DFT results

Within HSE06 on r²SCAN+rVV10 geometries, a slab model of the orthorhombic Pca21 ZrO2 (101) surface (free-standing, 8 cation layers) (c-axis polarization, per 37 Å² cell: 2 extra F⁻ on the positive side, 2 F in place of O on the negative side) (remark: not checked against measurements; the bare film is only metastable) is found to have a change in ionisation energy from the bare film (from the bulk band edge, mean of both faces) of -0.06 eV.